Simulation summary

compound & space group & case & theory & result \\
\hline
zirconium disulfide (ZrS2) & Fm-3m, No. 225 & - & optB88-vdW & volume 20.5 A^3/atom \\
Co3NiC2 & Pm, No. 6 & under biaxial strain of +1.2% in the (001) plane & DFT (PBEsol) & near-Fermi-level density of states (DOS, window half-width ≈ 0.2 eV) 0.623 states/eV per atom; strain-induced change in total energy 2.590 meV atom⁻¹; average in-plane normal stress (+ tensile, − compressive) 3.837 GPa \\